DFT results

When the reaction Rh(CH2CHCHCH2)(Cp)* + H* → Rh(CH2CHCHCH2)* + CpH* on Rh(111) is calculated with rev-vdW-DF2 (remark: this method missed its lab check; the saddle is only one stage's, and another may be higher; a lower path, on which other bonds change too, may exist; DFT didn't follow the whole path), the activation barrier from the separately adsorbed reactants is 1.48 eV. When interstitial N in alpha-quartz SiO2 (space group P3221) (in its lowest form at each charge) is calculated with DFT-HSE06 (remark: the supercell may bias an open shell's anisotropy; a doubtful electronic state; not checked against measurements), the transition level above the valence band top at a hydrostatic volume change of -1.5% (+1/0) is 2.300 eV, the transition level above the valence band top at a hydrostatic volume change of +1.5% (+1/0) is 2.281 eV, the transition level above the valence band top at -2% biaxial strain in the (001) plane (+1/0) is 2.334 eV, the transition level above the valence band top at +2% biaxial strain in the (001) plane (+1/0) is 2.247 eV, the transition level above the valence band top at -1% strain under uniaxial stress along [100] in the most favourable orientation (+1/0) is 2.294 eV and the transition level above the valence band top at +1% strain under uniaxial stress along [100] in the most favourable orientation (+1/0) is 2.266 eV. When CH₃CCH/RuAl(100) (Al-terminated) is calculated with detailed balance with unit sticking on r2SCAN+rVV10//rev-vdW-DF2 (remark: the same calculation in rev-vdW-DF2 missed its lab check on binding energies; the program warned about an electronic state), the log10 of the desorption rate constant in s⁻¹ (200 °C) is 1.2, the log10 of the desorption rate constant in s⁻¹ (300 °C) is 3.9 and the log10 of the desorption rate constant in s⁻¹ (400 °C) is 5.8. We ran HSE06 on r2SCAN geometries on a Ga atom (neighbours O at 1.83, 1.86 and 1.92 Å; H at 1.55 Å; nearest metal Zn at 2.95 Å; 1.55 Å from the defect) at interstitial H (charge -1; as H on metal; nearest metals Ga at 1.6 Å, Ga at 2.9 Å, Ga at 3.1 Å, In at 3.2 Å and In at 3.2 Å) in a-InGaZnO (In:Ga:Zn = 1:4:1) (remark: such values missed their lab check; a learned potential made the glass; usually not the lowest form at this charge; includes a lasting rearrangement of the glass) and found that its quadrupole coupling C_Q of ⁷¹Ga is -23.0 MHz and its field-gradient asymmetry η is 0.62. We ran LAK + Landauer transport on P-for-Ni substitution at the (011) twin boundary of MnP-structure NiSi (number of solute atoms per unit GB area = 1.51 nm⁻²) (remark: the same calculation in r2SCAN missed its lab check on pure metals' clean boundaries; may not be converged) and found that its specific resistance added to the clean boundary's is 0.050 fΩ m², its specific resistance is 1.94 fΩ m², its mean electron reflection probability is 52.0 % and its Landauer conductance per area is 0.2683 ×10¹⁵ S/m². We ran HSE06 on r2SCAN geometries on an O atom (bonded to 1 In and 3 Zn; 3.90 Å from the defect) at an O vacancy (charge +2; the missing O was bonded to 1 Ga and 3 Zn; nearest metals Zn at 2.2 Å, Zn at 2.4 Å, Ga at 2.4 Å, Zn at 2.6 Å and Ga at 3.1 Å) in a-InGaZnO (In:Ga:Zn = 1:1:4) (remark: such values missed their lab check; a learned potential made the glass) and found that its quadrupole coupling C_Q of ¹⁷O is -3.49 MHz. When an O atom (bonded to 1 In and 2 Ga; to 2 In and 2 Ga without the defect; 2.70 Å from the defect) at interstitial H (charge -1; as H on metal; nearest metals In at 1.9 Å, In at 2.1 Å, Ga at 3.1 Å, Ga at 3.1 Å and Zn at 3.4 Å) in amorphous InGaZnO4 of low density (5.24 g/cm³) is calculated with LAK on r2SCAN geometries (remark: such values missed their lab check; a learned potential made the glass; usually not the lowest form at this charge; the sign means little, as η is near 1), the quadrupole coupling C_Q of ¹⁷O is 3.42 MHz. We ran a mean-field microkinetic model on RPBE//rev-vdW-DF2 (worse than guessing on published processes) on Mo thermal ALD on Mo(321) with Mo(N(CH₃)₂)4 as the precursor and CH₃OH as the co-reactant (doses: 10 Pa for 2 s then 100 Pa for 10 s, with 5 s purges) (remark: this model missed its lab check; every site acts as a step edge in the model; the model has no sink for the precursor's carbon, so any that stays limits growth; saturation is unsure, as dense layers rebuild the surface; no growth of Mo, with solid C favoured; that may be false, as this functional puts deposition too far uphill) and found that its net Mo growth per cycle (300 °C) is 0.00 atoms/nm².